{"compound": "RbMgCl3", "space_group": "P63/mmc", "system": "(10-11) surface, ending in Cl (out of RbCl3) over RbCl, from the bulk band edges", "method": "r2SCAN+rVV10", "electron affinity [eV]": 1.38}
{"compound": "BiZn2SbO6", "space_group": "R3", "system": "(11-20) surface, top layer O, then 2 O and BiZn2Sb, from the bulk band edges", "method": "HSE06", "electron affinity [eV]": 3.65}
{"compound": "Ag2GeTe3", "space_group": "Cc", "system": "(11-1) surface, top layer half a plane of Ag, then Te, from the bulk band edges", "method": "HSE06", "electron affinity [eV]": 4.58}
{"compound": "C10H8CoN2S2", "space_group": "C2/c", "system": "(110) surface, ending in H over H, C, C, H, CoN, N, CH, C, S and C2S, from the bulk band edges", "method": "HSE06", "electron affinity [eV]": 2.28}
{"compound": "Zn3Te2Se", "space_group": "Cc", "system": "(101) surface, top layer Zn, then ZnTe2Se, from the bulk band edges", "method": "HSE06", "electron affinity [eV]": 3.54}
{"compound": "Ba3Hf2O7", "space_group": "I4/mmm", "system": "(100) surface, top layer Ba3Hf2O7, then Ba3Hf2O7, from the bulk band edges", "method": "HSE06", "electron affinity [eV]": 0.05}
{"compound": "layered perovskite BaLa2In2O7", "system": "(001) surface, top layer O, then 2 In, from the bulk band edges", "method": "r2SCAN", "electron affinity [eV]": 1.99}
{"compound": "CuNbO3", "space_group": "C2/m", "system": "(110) surface, top layer O, then O and Cu, from the bulk band edges", "method": "r2SCAN", "electron affinity [eV]": 4.57}
{"compound": "Y2NiAlO6", "space_group": "P21/c", "system": "(001) surface, top layer half a plane of O, then Y2O2, from the bulk band edges", "method": "HSE06", "electron affinity [eV]": 4.63}
{"compound": "barium magnesium tantalum oxide", "space_group": "P-3m1", "system": "(01-12) surface, top layer half a plane of O, then BaTaO, from the bulk band edges", "method": "r2SCAN", "electron affinity [eV]": 1.87}
{"compound": "ZrP2O6F2", "space_group": "P-3m1", "system": "(0001) surface, top layer F, then P, from the bulk band edges", "method": "HSE06", "electron affinity [eV]": 3.19}
{"compound": "Nd2(C2O4)3·6H2O", "space_group": "P-1", "system": "(001) surface, ending in H over CO, from the bulk band edges", "method": "HSE06", "remark": "4f levels left out", "electron affinity [eV]": 1.30}
{"compound": "vacancy-ordered double perovskite cesium chlorostannate", "space_group": "Fm-3m", "system": "(110) surface, top layer 2 Cl, then Cs2SnCl2, from the bulk band edges", "method": "HSE06", "electron affinity [eV]": 4.32}
{"compound": "double perovskite Pb2MgTeO6", "space_group": "Fm-3m", "system": "(111) surface, top layer half a plane of Mg, then PbO3, from the bulk band edges", "method": "HSE06", "electron affinity [eV]": 1.75}
{"compound": "beta-bismuth iron oxide", "system": "(100) surface, top layer 2 O, then Bi, from the bulk band edges", "method": "r2SCAN+U", "electron affinity [eV]": 3.76}
{"compound": "Zr2Ni2InSb", "space_group": "I-42d", "system": "(001) surface, top layer 2 Ni, then Zr2InSb, from the bulk band edges", "method": "r2SCAN", "electron affinity [eV]": 3.88}
{"compound": "Sr2MgRhO6", "space_group": "I4/m", "system": "(110) surface, top layer O, then MgRhO2, from the bulk band edges", "method": "HSE06", "electron affinity [eV]": 5.71}
{"compound": "monoclinic silver sulfocyanide", "system": "(11-1) surface, top layer S, then AgC, from the bulk band edges", "method": "HSE06", "electron affinity [eV]": 2.78}
{"compound": "YScO3", "space_group": "Pnma", "system": "(121) surface, ending in O over 2 O, O and O, from the bulk band edges", "method": "r2SCAN", "electron affinity [eV]": 1.66}
{"compound": "AgMg2InTe4", "space_group": "I-42m", "system": "(110) surface, top layer Mg2Te2, then AgInTe2, from the bulk band edges", "method": "HSE06", "electron affinity [eV]": 3.94}
{"compound": "CuRhSiS4", "space_group": "Imma", "system": "(011) surface, top layer half a plane of Rh, then Cu, from the bulk band edges", "method": "r2SCAN", "electron affinity [eV]": 3.72}
{"compound": "La3MoN5", "space_group": "I4/mcm", "system": "(112) surface, ending in half a plane of La4N2 over 2 N, from the bulk band edges", "method": "HSE06", "electron affinity [eV]": 0.98}
{"compound": "anti-K2NiF4-type K4OBr2", "system": "(101) surface, top layer half a plane of K, then Br, from the bulk band edges", "method": "r2SCAN+rVV10", "electron affinity [eV]": 1.21}
{"compound": "NaMg(SO4)F", "space_group": "C2/c", "system": "(110) surface, ending in O over NaSO, from the bulk band edges", "method": "r2SCAN", "electron affinity [eV]": 1.77}